DFT results

When Ga₅Ni₂RhRu₂ (space group No. 166) (+1% uniaxial strain along [0001]) is calculated with PBEsol+DMFT, the calculated energy band gap is 0.0 eV.